r²SCAN predicts that Pt9Ta2Zn (#123) has a wavelength (dip in reflectance) of 620 nm and a reflectance (dip in reflectance) of 57 %.

r²SCAN predicts that Pb2TmSbO6 (C2/m) has an elastic constant (C11) of 262 GPa, an elastic constant (C12) of 95.7 GPa, an elastic constant (C13) of 119 GPa, an elastic constant (C22) of 245 GPa, an elastic constant (C23) of 104 GPa and an elastic constant (C33) of 219 GPa.

r²SCAN predicts that Gd2Ge2O7 (#92) has a net magnetic moment of 0.00 μB/atom.

HSE predicts that Ba4O9Pt3 (#1) has a computed band gap of 3.32 eV.

r²SCAN predicts that SbTa2V (#40) has a unscreened plasma energy of free electrons of 2.17 eV, a lowest plasmon of 20.49 eV, a sunlight absorbed by an opaque piece of 41 %, a daylight through a 10 nm film of 16 %, a width of hyperbolic range of 0.00 eV and a mean interband ε2 from 800 to 2500 nm of 44.

r2SCAN+rVV10 predicts that C7H13ClN2O (#2) has an energy above hull of 234 meV/atom, a cohesive energy of 4.28 eV/atom and a density of 1.38 g/cm³.

r²SCAN gives BaSrCu2As4 (Amm2) a mean Bader charge (Ba) of 1.29 e, a mean Bader charge (Sr) of 1.45 e, a mean Bader charge (Cu) of 0.10 e and a mean Bader charge (As) of -0.74 e.

r²SCAN predicts that Ir3V (#221) has a mean Bader charge (V) of 1.41 e and a mean Bader charge (Ir) of -0.47 e.